| Compound | Symmetry | System | experiment | Functional | Result |
|---|---|---|---|---|---|
| He₂NiFeF₆ | P4/mmm | - | - | r²SCAN+U | crystal density 3.57 g/cm³; energy relative to competing phases 65 meV/atom; electronic DOS g(E_F) 0.10 per eV per atom |
| Ba₃Al₇ | Cmcm | - | - | r2SCAN | crystal density 3.38 g/cm³; atomisation energy per atom 3.37 eV/atom; electronic DOS g(E_F) 0.616 per eV per atom |
| AgFeO2 | Pna21 | - | AgFeO2 (delafossite, R-3m): density 6.39 g/cm³ (single crystal, Berman balance in toluene) | r²SCAN+U | crystal density 5.84 g/cm³; energy relative to competing phases 82 meV/atom |
| LaMnSnO | P4/nmm | - | - | r2SCAN | crystal density 6.20 g/cm³; atomisation energy per atom 5.04 eV/atom; electronic DOS g(E_F) 0.233 per eV per atom |
| CrTi3N3 | P4/mmm | - | - | r2SCAN | crystal density 5.46 g/cm³; atomisation energy per atom 6.17 eV/atom; electronic DOS g(E_F) 0.316 per eV per atom |
| ZrB | P6̄m2 | no spin | ZrB (NaCl type, Fm-3m): density 6.5 g/cm³ | PBE | crystal density 6.19 g/cm³; atomisation energy per atom 6.97 eV/atom; electronic DOS g(E_F) 0.34 per eV per atom |
| GdRhAs | Pnma | - | - | r2SCAN | crystal density 9.87 g/cm³; atomisation energy per atom 5.28 eV/atom; electronic DOS g(E_F) 0.64 per eV per atom |
| Li₃SbS₄ | Pmn2₁ | - | - | PBEsol | crystal density 2.62 g/cm³ |
| CaFeO₂(OH) | P3̄m1 | - | - | r²SCAN+rVV10 | crystal density 3.52 g/cm³; energy relative to competing phases 57 meV/atom; atomisation energy per atom 5.09 eV/atom |
| Ba2CoTaO6 | R3m | - | - | r²SCAN+U | crystal density 7.53 g/cm³; energy relative to competing phases 18 meV/atom |
| Mg₂MnWO₆ | R3 | - | - | r²SCAN+U | crystal density 5.89 g/cm³; energy relative to competing phases 19 meV/atom |
| NaZr₂(AsO₄)₃ | R3̄c | - | - | r2SCAN | crystal density 3.66 g/cm³; energy relative to competing phases -33 meV/atom; atomisation energy per atom 5.33 eV/atom |